Computed values

DFT (r2SCAN) run on TaMoCo intermetallic (Ima2) finished: field gradient Vzz (Ta) = -8.99 ×10²¹ V/m², field gradient's asymmetry (Ta) = 0.90, quadrupole coupling size (Ta) = 689 MHz, highest NQR line (Ta) = 135 MHz, field gradient Vzz (Mo) = -2.02 ×10²¹ V/m², field gradient's asymmetry (Mo) = 0.72
DFT (r2SCAN) run on YbGaGe (ytterbium gallium germanide) (P63/mmc) finished: volume = 21.0 Å³/atom
DFT (r2SCAN) run on hafnium diphosphide (Pnma) finished: states at the Fermi level = 0.11 per eV per atom
r2SCAN+U run on Yb2V2O7 (ytterbium vanadium oxide) (Fd-3m) finished: nearest neighbours (V–O) = 1.93 Å, nearest neighbours (Yb–O) = 2.15 Å
hybrid DFT (HSE06) run on Na2BiScO4 (sodium bismuth scandium oxide) (P2/m) finished: calculated least direct gap = 3.43 eV, calculated band gap with spin-orbit coupling = 2.84 eV, calculated least direct gap with spin-orbit coupling = 3.12 eV
r2SCAN+U run on Ca2CrRuO6 (calcium chromium ruthenium oxide) (C2/m) finished: shear modulus = 78.8 GPa, Young's modulus = 207 GPa, Poisson ratio = 0.31, density = 4.93 g/cm³, hydrostatic bulk modulus = 184 GPa, universal anisotropy index = 0.90
r2SCAN+rVV10 run on Y4AsTeSe2 (P2/m) finished: bulk modulus = 78 GPa
r2SCAN+rVV10 run on Ba2CaNpS6 (barium calcium neptunium sulfide) (P21/c) finished: mean Bader basin volume (Ba) = 27.2 Å³, mean Bader basin volume (Ca) = 12.9 Å³, mean Bader basin volume (Np) = 16.9 Å³, mean Bader basin volume (S) = 31.0 Å³
DFT (r2SCAN) run on Ca3Mg2 intermetallic (Fdd2) finished: absorption of a small sphere in water (400 to 700 nm) = 55 μm²/μm³, absorption of a small sphere in water (700 to 1350 nm) = 3.1 μm²/μm³
r2SCAN+rVV10 run on C6H9F6NdO9 (P-1) finished: mean Bader basin volume (Nd) = 15.7 Å³, mean Bader basin volume (H) = 3.0 Å³, mean Bader basin volume (C) = 5.1 Å³, mean Bader basin volume (O) = 16.0 Å³, mean Bader basin volume (F) = 14.9 Å³
r2SCAN+rVV10 run on La3Se2S (I4/mmm) finished: resistivity times mean free path along worst axis = 16.4 ×10⁻¹⁶ Ω m²
r2SCAN+rVV10 run on Ga2TaNb2S6 (R32) finished: colour CIELAB (L*) = 68, colour CIELAB (a*) = 1, colour CIELAB (b*) = -2, colour CIELAB (C*) = 2
r2SCAN+U run on Mn2TaO5 (manganese tantalum oxide) (Cmcm) finished: energy of formation = -2.50 eV/atom
r2SCAN+rVV10 shifted to the HSE06 gap run on C4H4O4 (P21/c) finished: onset of direct absorption at 1 per μm = 4.68 eV, calculated onset above band gap = 0.23 eV, onset of direct absorption at 10 per μm = 4.78 eV, direct absorption at 589 nm = 0.00 per μm, efficiency of an ideal solar cell 0.5 μm thick by direct absorption = 0.0 %
DFT (r2SCAN) run on TaFeCoIn (F-43m) finished: largest spin moment within a sphere = 1.94 μB
DFT (r2SCAN) run on YHSe (P-6m2) finished: elastic constant (C11) = 179 GPa, elastic constant (C12) = 50.3 GPa, elastic constant (C13) = 34.4 GPa, elastic constant (C33) = 190 GPa, elastic constant (C44) = 64.6 GPa
DFT (r2SCAN) run on V6FePt intermetallic (Pm-3) finished: energy of formation = -0.30 eV/atom
DFT (r2SCAN) run on Bi6MgNb3O18 (bismuth magnesium niobium oxide) (P1) finished: nearest neighbours (Nb–O) = 1.82 Å, nearest neighbours (Mg–O) = 1.98 Å, nearest neighbours (Bi–O) = 2.12 Å
DFT (r2SCAN) run on Sr3Ag2Zn9 intermetallic (Immm) finished: plasma frequency = 4.22 eV, rms Fermi velocity = 6.09 ×10⁵ m/s, resistivity times mean free path = 18.4 ×10⁻¹⁶ Ω m², lowest plasma frequency = 3.87 eV, highest plasma frequency = 4.84 eV, resistivity times mean free path along best axis = 14.0 ×10⁻¹⁶ Ω m²
r2SCAN shifted to the HSE06 gap run on sodium hydrogen phosphoramidate (P63) finished: onset of direct absorption at 1 per μm = 8.16 eV, calculated onset above band gap = 1.09 eV, onset of direct absorption at 10 per μm = 8.60 eV, direct absorption at 589 nm = 0.00 per μm, efficiency of an ideal solar cell 0.5 μm thick by direct absorption = 0.0 %
r2SCAN+rVV10 shifted to the HSE06 gap run on Zn2SnSe4 (zinc tin selenide) (P-42m) finished: calculated onset above band gap = 0.18 eV, onset of direct absorption at 10 per μm = 2.72 eV, direct absorption at 589 nm = 4.8 per μm, efficiency of an ideal solar cell 0.5 μm thick by direct absorption = 28.8 %
DFT (r2SCAN) run on TbMoB4 (terbium molybdenum boride) (Pbam) finished: electron mass (along c) = 0.43 m_e, electron mass (along a) = 0.44 m_e, electron mass (along b) = 0.93 m_e
DFT (r2SCAN) run on stannous tungstate (P21/c) finished: mean electron mass = 3.10 m_e
r2SCAN+rVV10 run on Pb(SeH)I (P63mc) finished: energy of formation = -0.39 eV/atom
DFT (r2SCAN) run on Ba2Cu6P5 (barium copper phosphide) (I4/mmm) finished: nearest neighbours (Cu–P) = 2.31 Å, nearest neighbours (Ba–P) = 3.34 Å
r2SCAN+rVV10 run on BaN (barium nitride) (C2/m) finished: mean Bader basin volume (Ba) = 42.0 Å³, mean Bader basin volume (N) = 16.6 Å³
r2SCAN+rVV10 run on CsNaRhCl6 (P312) finished: net moment = 0.00 μB/atom
DFT (r2SCAN) run on LaPt2CuZn intermetallic (I-4m2) finished: nearest neighbours (Pt–Cu) = 2.56 Å, nearest neighbours (Pt–Zn) = 2.56 Å, nearest neighbours (La–Pt) = 3.15 Å
DFT (r2SCAN) run on Zn2GaTaN4 (zinc gallium tantalum nitride) (Pmn21) finished: hole mass (along a) = 0.85 m_e, hole mass (along c) = 2.4 m_e, hole mass (along b) = 3.0 m_e
DFT (r2SCAN) run on CaGa3CmO7 (P21) finished: nearest neighbours (Ga–O) = 1.80 Å, nearest neighbours (Cm–O) = 2.33 Å, nearest neighbours (Ca–O) = 2.35 Å
DFT (r2SCAN) run on Ba6Bi2Al12O27 (barium bismuth aluminum oxide) (R3) finished: electrons per atom (filled shells, Ba 5p) = 5.9, band centre from the valence band top (filled shells, Ba 5p) = -10.50 eV, electrons per atom (filled shells, Bi 6s) = 1.7, band centre from the valence band top (filled shells, Bi 6s) = -8.10 eV, electrons per atom (filled shells, Bi 6p) = 1.4, band centre from the valence band top (filled shells, Bi 6p) = -2.85 eV
DFT (r2SCAN) run on CoPt4Cu intermetallic (P4/mmm) finished: bulk modulus = 240 GPa